Calculated properties

According to rev-vdW-DF2, SiHI$_2$ adsorbed at 5.7 I nm⁻² precoverage on the Ni-terminated δ-Ni$_2$Si(100) surface (axes b<a<c) (A = 1.05 nm²) (remark: this method missed its lab check on clean surfaces) has a formation energy (against HI(g), SiH4(g) and H2(g)) of -2.61 eV.

According to rev-vdW-DF2, CHCHC on the (001) face of Al/Cu-terminated η2-CuAl in the b < c < a setting (remark: this method missed its lab check) has a formation energy (against CH4(g) and H2(g)) of 4.45 eV.

According to HISS, Ga on Al's site near the interface of amorphous Al2O3 on amorphous InGa3Zn2O8 (0.3 Å into the amorphous Al2O3 from interface 2, at a site bonded to 4 O, Fermi level at the VBM of amorphous InGa3Zn2O8, against α-Ga and fcc Al) (remark: one site in one model; a hybrid's energy for a metal is a doubtful reference; not checked against measurements) has a formation energy (charge +2) of -0.19 eV, a formation energy (charge +1) of 1.77 eV and a formation energy (charge 0) of 3.01 eV.

At the HSE06 level, In on Al's site near the interface of amorphous Al2O3 on amorphous InGaZnO4 (0.4 Å into the amorphous Al2O3 from interface 2, at a site bonded to 4 O, Fermi level at the VBM of amorphous InGaZnO4, against tetragonal In and fcc Al) (remark: one site in one model; a hybrid's energy for a metal is a doubtful reference; not checked against measurements) shows a formation energy (charge 0) of 5.00 eV.

According to RPBE//rev-vdW-DF2, AlClI$_3$ on θ-CuAl$_2$(101), Al/Cu termination (remark: the same calculation in rev-vdW-DF2 missed its lab check; some starts fell apart, so it may be short-lived) has a formation energy (against Al(s), HCl(g), HI(g) and H2(g)) of -4.20 eV.

According to HSE06, a Si vacancy near the interface of SiO2 on the polar faces of 4H-SiC (model 4) (1.3 Å into the 4H-SiC from interface 2, the C face, (000-1), of 4H-SiC against SiO2, at a site bonded to 4 C, Fermi level at the VBM of 4H-SiC, against Si) (remark: one site in one model; the defect moves or rebonds away from this site; includes a wider rearrangement of the stack; not converged with the cell's size; not checked against measurements) has a formation energy (charge +1) of 1.45 eV.

At the rev-vdW-DF2 level, CH3CHCH adsorbed on Al-terminated NiAl(100) (remark: this method missed its lab check) shows a formation energy (against CH4(g) and H2(g)) of 1.75 eV.

At the optB88-vdW//rev-vdW-DF2 level, Ni(cyclo[CCHCHCHCH])(CH2CHCH2) adsorbed on Ni/Si-terminated NiSi(010) (axes b < a < c) (remark: the same calculation in rev-vdW-DF2 missed its lab check; an adsorbate's ring lies on the surface, and has nearly left its metal) shows a formation energy (against Ni(s), CH4(g) and H2(g)) of 6.98 eV.